Calculated properties

Q: What does r²SCAN give for $\mathrm{Li_{i}}$ migration in cuprite Cu$_2$O (path: the lowest for long-range travel, charge +1) (remark: not checked against measurements)?
A: The diffusion barrier is 0.08 eV, the ΔV$_m$ (> 0 if the migration barrier rises under compression) is 3.9 Å3, the rate of change of the diffusion barrier with equibiaxial tensile strain in the (001) plane, lowest value over orientations is -21 meV/%, the biaxial strain sensitivity of the activation energy for migration, (001) plane, tension positive, signed maximum over orientations is 10 meV/%, the min. dE_m/dε over orientations (uniaxial stress ∥ [110], tensile ε > 0) is -29 meV/% and the largest (most positive) strain coefficient of the migration energy among orientations, under uniaxial tension along [110] is 20 meV/%.

Q: What does r²SCAN give for an In atom (neighbours O at 2.15, 2.18, 2.19, 2.28, 2.29 and 2.34 Å; nearest metal Ga at 3.28 Å; 4.48 Å from the defect) at an O vacancy holding two H (charge +1; as one H on metal and a hydroxyl; the missing O was bonded to 1 In and 2 Ga; nearest metals Ga at 2.0 Å, Ga at 2.2 Å, In at 2.3 Å, Zn at 2.9 Å and Zn at 3.0 Å) in InGaZnO$_4$ in the amorphous state (remark: a learned potential made the glass; it may ionize in a larger cell; this form is never the stable one in HSE06)?
A: The integrated s spin density within the atom's PAW sphere is 0.005 electrons, the α minus β p-electron population in the atom's PAW sphere is 0.000 electrons and the n$_d$↑ − n$_d$↓ in the atom's PAW sphere is 0.000 electrons.

Q: What does r2SCAN+rVV10 with PBEsol's Born charges and ε∞ give for a (111) superlattice of perovskite SrTiO3 and CaTiO3 (2 and 2 cation planes in turn, stress-free, space group P1, pseudocubic axes a ≤ b ≤ c, single domain at 0 K and fixed strain) (remark: this method missed its lab check; functionals disagree on whether it's polar; seems to include a switch that may be irreversible; the cell is polar, so this may be a frozen ferroelectric's response; omits the quantum motion that keeps real SrTiO3 non-polar)?
A: The relative permittivity perpendicular to the layers, evaluated between ±1 MV/cm is 282, the polarization induced by 1 MV/cm (normal to the layers, in the stiffer sense) is 20.69 μC/cm², the energy density stored at 1 MV/cm (normal to the layers, in the stiffer sense) is 6.68 J/cm³, the polarization induced by 1 MV/cm (normal to the layers, in the softer sense) is 29.07 μC/cm² and the energy density stored at 1 MV/cm (normal to the layers, in the softer sense) is 6.63 J/cm³.

Task: estimate the transition-state theory on ωB97M-V//r2SCAN+rVV10 result for the ligand transfer F* + SiCl3(CH3) → Cl* + SiFCl2(CH3), which hands Cl to the added Al atom (originally bonded to 5 F) on α-AlF$_3$(01$\bar{1}$2) + 1 AlF$_3$ (surface unit cell of 1.92 nm²) (remark: r2SCAN+rVV10 missed its lab check on barriers; a lower path may exist; the barrier may be largely the molecule's release from another site).
Answer: log10 of the reaction rate per free site (s⁻¹) from the gas at 1 Torr and 150 °C -10.1, log10 of the reaction rate per free site (s⁻¹) from the gas at 1 Torr and 250 °C -8.2, log10 of the reaction rate per free site (s⁻¹) from the gas at 1 Torr and 350 °C -6.8, log10 of the rate coefficient in s⁻¹ for crossing the activation barrier from the adsorbed state, 150 °C -6.8, log10 of the rate coefficient in s⁻¹ for crossing the activation barrier from the adsorbed state, 250 °C -3.2 and log10 of the rate coefficient in s⁻¹ for crossing the activation barrier from the adsorbed state, 350 °C -0.7

Task: estimate the LAK on r2SCAN geometries result for an In atom (with a share of the trapped electrons; neighbours O at 2.14, 2.19, 2.31 and 2.33 Å; nearest metal Zn at 2.87 Å; 5.55 Å from the defect) at interstitial H (charge -1; as a hydroxyl; nearest metals Zn at 2.4 Å, Zn at 2.5 Å, In at 2.6 Å, In at 2.6 Å and In at 2.8 Å) in amorphous In-Zn-O with In:Zn = 1:2 (remark: such values missed their lab check, which had only other elements; a learned potential made the glass; it may ionize in a larger cell; metals trap two of the electrons, and in HSE06 such forms are almost never as stable as charge +1; includes a lasting rearrangement of the glass).
Answer: ¹¹⁵In quadrupole coupling C_Q (eQV_zz/h) 214 MHz and asymmetry parameter η of the electric field gradient tensor 0.40

Q: What does HSE06 give for a P-on-O substitution in baddeleyite (ZrO$_2$) (Wyckoff position 4e, coordinated by 3 Zr and 1 O at an average distance of 2.21 Å) (remark: an unsure finite-size correction; the host's gap may be too narrow; not checked against measurements)?
A: The (+5/+3) transition level above the valence band is 2.69 eV and the (+5/+3) transition level below the conduction band is 2.58 eV.

Q: What does harmonic transition-state theory on rev-vdW-DF2 give for the dissociation of adsorbed CH$_3$NH$_2$ into adsorbed CH$_2$NH$_2$ and H on the Al/Co-terminated CoAl(110) surface (remark: this method missed its lab check on barriers)?
A: The log10 of the rate constant of the forward reaction in s⁻¹ at 200 °C is 5.8, the log10 of the rate constant of the forward reaction in s⁻¹ at 300 °C is 6.9, the log10 of the rate constant of the forward reaction in s⁻¹ at 400 °C is 7.8, the common logarithm of the rate constant of the back reaction in s⁻¹ per site, at 300 °C and unit coverages is 4.3 and the log10 γ at 300 °C, γ = reaction probability per gas-surface collision is -0.9.

Q: What does rev-vdW-DF2 give for vanadium on Mo's site in free-standing monolayer 2H-MoTe$_2$ (remark: a lower bound, as the guest's own compounds aren't counted; not checked against measurements)?
A: The E$_{form}$ of the neutral defect, Mo-rich, V reference: bcc bulk is 0.12 eV and the E$_{form}$ of the neutral defect, Te-rich, V reference: bcc bulk is -0.41 eV.